Simulation summary

## orthorhombic NbCuGe (No. 62)
r2SCAN results
volume: 14.7 Å^3/atom

## tetragonal PbSnGeBr6 (No. 102)
r2SCAN+rVV10 results
volume: 34.3 Å^3/atom

## KCdNiCl6 (C2)
r2SCAN+U+rVV10 results
volume: 26.6 Å^3/atom

## cubic HfNiPtAl (No. 216)
r2SCAN results
volume: 15.2 Å^3/atom